First-principles data

We ran harmonic transition-state theory on optB88-vdW//rev-vdW-DF2 on the step H₂O* → OH* + H* on hfac-precovered Rh(211) (1.7 hfac/nm²) (1.78 nm² cell, hfac: hexafluoroacetylacetonate) (remark: the same calculation in rev-vdW-DF2 missed its lab check on clean surfaces' barriers; the layer has a lower arrangement that the search missed; counts from the reactant's rearranged layer; the search may have missed a lower arrangement of the layer; any barrier to entering the layer is left out) and found that its log10 of the reaction probability per collision from the gas (300 °C, if the layer doesn't block it) is -2.5.
When the reaction HI* → H* + I* on Ru(0001) precovered with 1.3 PhEt per nm² (1.59 nm² cell, PhEt: ethylbenzene) is calculated with harmonic transition-state theory on r2SCAN+rVV10//rev-vdW-DF2 (remark: the same calculation in rev-vdW-DF2 missed its lab check on clean surfaces' barriers; any barrier to entering the layer is left out), the log10 of the reaction probability per collision from the gas (300 °C, if the layer doesn't block it) is 0.0.
We ran harmonic transition-state theory on optB88-vdW//rev-vdW-DF2 on the reaction HCOOH* → HCOO* + H* on Mo(321) precovered with 2.4 (Cp) per nm² (1.67 nm² cell) (remark: the same calculation in rev-vdW-DF2 missed its lab check on clean surfaces' barriers; the layer has a lower arrangement that the search missed; any barrier to entering the layer is left out) and found that its log10 of the reaction probability per collision from the gas (300 °C, if the layer doesn't block it) is 0.0.
When the reaction Ir(EtCp)(chd)* → Ir(cyclo[CH2CHCHCHCHCH])(EtCp)* + H* on Ir(111) precovered with 5.6 NH per nm² (1.61 nm² cell, chd: 1,3-cyclohexadiene) is calculated with harmonic transition-state theory on r2SCAN+rVV10//rev-vdW-DF2 (remark: the same calculation in rev-vdW-DF2 missed its lab check on clean surfaces' barriers; counts from the reactant's rearranged layer; the search may have missed a lower arrangement of the layer; any barrier to entering the layer is left out; may be too fast, as any rise to the separated fragments isn't counted), the log10 of the reaction probability per collision from the gas (300 °C, if the layer doesn't block it) is -4.6.